{"compound": "a-InGaZnO4 at a low density of 5.24 g/cm³", "system": "O atom (bonded to 2 In and 1 Zn; 3.30 Å from the defect) at an O vacancy holding one H (charge -1; as H on metal; the missing O was bonded to 2 Ga and 1 Zn; nearest metals Zn at 1.5 Å, Ga at 1.7 Å, Ga at 2.1 Å, In at 3.3 Å and In at 3.8 Å)", "method": "HSE06 on r²SCAN geometries", "remark": "such values missed their lab check; a learned potential made the glass; metals trap two of the electrons, and in HSE06 such forms are almost never as stable as charge +1", "quadrupole coupling C_Q of ¹⁷O [MHz]": 3.73}
{"compound": "a-SiO2 with an OH site density of 4.1 sites/nm²", "system": "reaction O-H* + Hf(MeCp)2Me(OMe) → O-Hf(MeCp)2Me* + MeOH (Hf(MeCp)2Me(OMe) = methoxo(methyl)bis(methylcyclopentadienyl)hafnium) at a full inhibitor layer of (dimethylamino)trimethylsilane (bound by SiMe3(NMe2) + H* → SiC3H9* + C2H7N; 2.8 per nm²), 1.45 nm² cell", "method": "HSE06-D3(BJ)//r²SCAN+rVV10", "remark": "not checked against measurements; a higher saddle may lie on the way; one patch of a glass that a learned potential made; the slab has a lower form", "transition-state energy (relative to the separated reactants) [eV]": 2.46, "activation barrier (from the adsorbed state) [eV]": 3.24, "shift of the transition-state energy by the inhibitor (inhibited less uninhibited surface, each at its best site) [eV]": 3.40}
{"compound": "bare NiAl (110) substrate", "system": "W atom (bonded to 6 C) of intact adsorbed W(CO)6, coverage 1.08 per nm²", "method": "r²SCAN+rVV10", "remark": "at best metastable, as a reacted form is lower", "shortest bond length W-C [Å]": 2.01, "longest bond length W-C [Å]": 2.20, "height above the adsorbate-free surface's top heavy atom [Å]": 2.5}
{"compound": "m-HfO2 (130) twin boundary", "method": "PBEsol", "remark": "not checked against measurements; a lower structure may exist", "grain boundary energy [J/m²]": 1.329}
{"compound": "H/Si(111) (1 ML, on-top sites)", "system": "ordered monolayer of the alkene C12H7F17 (Si-H* + R-CH=CH2 → Si-CH2CH2R*, R = 1H,1H,2H,2H-perfluorodecyl), 2.61 molecules per nm², 1 per cell", "method": "rev-vdW-DF2", "remark": "this kind of calculation missed its lab check", "monolayer thickness (from the uncoated surface's top atom to the molecules', not counting H) [Å]": 12.4}
{"compound": "C2H5(ads) → C2H4(ads) + H(ads) on the Ru(10-11) surface", "method": "rev-vdW-DF2", "remark": "not checked against measurements", "reaction energy (each species adsorbed separately) [eV]": -0.48}
{"compound": "the reaction Ta(C2H5)Br4* → TaBr4* + C2H5* on Al-terminated Al3Ta(110)", "method": "RPBE//rev-vdW-DF2", "remark": "the barrier may be too low, as DFT didn't follow the whole path", "activation barrier from the adsorbed reactant [eV]": 0.32}
{"compound": "rupture of the silicon–carbon bond of the low-k organosilicate model compound Si(OSiH3)(OH)2-CH3 by the HF2⁻ anion in an aqueous medium", "system": "3 further explicit waters, etchant at 1 mol/L, associative path", "method": "LC-ωPBE-D3(BJ)/SMD//B3LYP-D4", "remark": "this method missed its lab check", "Gibbs energy of the reactant complex relative to the separated reactants (25 °C) [kJ/mol]": 18.1, "Gibbs energy of the first transition state relative to the separated reactants (Si-F forms and H transfer, 25 °C) [kJ/mol]": 100.8, "Gibbs energy of the intermediate relative to the separated reactants (adduct, 25 °C) [kJ/mol]": 53.1, "Gibbs energy of the second transition state relative to the separated reactants (Si-C breaks and H transfer, 25 °C) [kJ/mol]": 159.6, "Gibbs energy of the product complex relative to the separated reactants (25 °C) [kJ/mol]": -77.5}
{"compound": "amorphous In-Ga-Zn oxide (In:Ga:Zn = 1:2:1)", "system": "Ga atom (bonded to 4 O; 3.78 Å from the defect) at interstitial H (charge +1; as a hydroxyl; nearest metals Zn at 2.4 Å, Ga at 2.4 Å, In at 2.4 Å, Ga at 2.8 Å and In at 2.8 Å)", "method": "LAK on r²SCAN geometries", "remark": "such values missed their lab check; a learned potential made the glass", "quadrupole coupling C_Q of ⁷¹Ga [MHz]": 5.2}
{"compound": "polar orthorhombic (Pca21) ZrO2 with Al on 6.25% of the cation sites and Ta on 6.25% of the cation sites", "system": "(001) film at 0% biaxial strain, one quasi-random Zr28Al2Ta2O64 cell, single domain, axis 1 the long one and 3 along the polarization as counted from fluorite", "method": "r2SCAN", "remark": "not checked against measurements", "piezoelectric constant d33,f of a clamped film (along its normal) [pm/V]": -4.68}
{"compound": "hydroxylated monoclinic ZrO2(-111) facet bearing 4.5 bridging OH groups per square nanometer", "system": "reaction MoO2Cl2 → MoO2Cl* + Cl*, 1.33 nm² cell, gas at 10 Pa", "method": "transition-state theory on optB88-vdW//r²SCAN+rVV10", "remark": "r2SCAN+rVV10 missed its lab check on sticking probabilities; includes a rearrangement of the surface; other bonds change too; the product can fall back, so it assumes a further step that takes 1 s; with estimated vibrations", "log10 of the net rate per site in s⁻¹, ignoring competing reactions (150 °C)": -0.6, "log10 of the net rate per site in s⁻¹, ignoring competing reactions (250 °C)": -0.5, "log10 of the net rate per site in s⁻¹, ignoring competing reactions (350 °C)": -0.5, "log10 of the net rate per site in s⁻¹, ignoring competing reactions (450 °C)": -0.5}
{"compound": "Al2O3(0001) (α phase, bare surface)", "system": "etch step *Al + *OH + HCl(g) → *Al-Cl + H2O(g) (HCl turning OH into H2O; once the site has reacted with 1 HCl), 1.37 nm² cell", "method": "r²SCAN+rVV10", "Bader charge of the reacting O atom at the transition state [e]": -1.48, "Bader charge of the reacting Cl atom at the transition state [e]": -0.50, "Bader charge of the reacting H atom at the transition state [e]": 0.45}